Calculated properties

compound  symmetry  system  method  result
ZrCu2In  -  (110) film, about 9 Å thick, with Au for the outermost Cu  DFT (PBEsol)  avg. NN distance r_NN 2.724 Å; out-of-plane distance between the outermost atoms 7.716 Å; substituent–host nearest-neighbor distance in the film 2.771 Å
tetragonal Y₅Ru₄Ni (101)  #123  13.2 Å thick  DFT (r2SCAN)  avg. NN distance r_NN 2.750 Å; slab thickness d between the centres of the outermost atoms 12.30 Å; smallest interatomic separation 2.346 Å
orthorhombic Fe₅Ga (100)  #65  3.9 Å thick  DFT (r2SCAN)  avg. NN distance r_NN 2.430 Å; slab thickness d between the centres of the outermost atoms 2.392 Å; smallest interatomic separation 2.383 Å
orthorhombic Sc₅ZrRu₆ (001)  #71  20.2 Å thick  DFT (r2SCAN)  avg. NN distance r_NN 2.737 Å; slab thickness d between the centres of the outermost atoms 18.08 Å; smallest interatomic separation 2.697 Å